* the gas-phase dissociation Ti(vinyl)4⁻ → Ti(vinyl)3⁻ (rearranged) + C2H3: ωB97M-V//ωB97X-D3(BJ) (remark: not checked against measurements; a ground state's spin is unsure) ΔE_diss(0 K) 3.28 eV
* gas-phase Cu⁻ formation from Cu(N2)⁻ by N2 elimination: ωB97M-V//ωB97X-D3(BJ) (remark: not checked against measurements) ΔE_diss(0 K) 0.03 eV
* gas-phase dissociation Zr(iPr)Cl3⁺ → Zr(iPr)Cl2 + Cl⁺: ωB97M-V//ωB97X-D3(BJ) (remark: not checked against measurements) ΔE_diss(0 K) 9.53 eV
* gas-phase dissociation MoCp2Me2⁻ → MoCp2Me⁻ + CH3: ωB97M-V//ωB97X-D3(BJ) (remark: not checked against measurements) ΔE_diss(0 K) 1.31 eV